ε-Fe3N by r²SCAN -> calculated energy band gap 0.00 eV
cubic Ca3Pb (Pm-3m, #221) by GGA-PBE -> calculated energy band gap 0.00 eV
KPt4Si3 (P4/mmm) by r²SCAN -> calculated energy band gap 0.00 eV
wurtzite CdSe by evGW0 -> calculated energy band gap 1.93 eV [observed: band gap = 1.7 eV (300 K)]
tetragonal BeMoO4 (I-4, #82) by HSE06 -> calculated energy band gap 5.55 eV
rhombohedral KScS2 (R-3m, #166) by HSE06 -> calculated energy band gap 2.82 eV
monoclinic ScWO4 (C2/m, #12) by r2SCANh -> calculated energy band gap 1.77 eV
hexagonal RbBrCl2 (P6_222, #180) by HSE06 -> calculated energy band gap 3.97 eV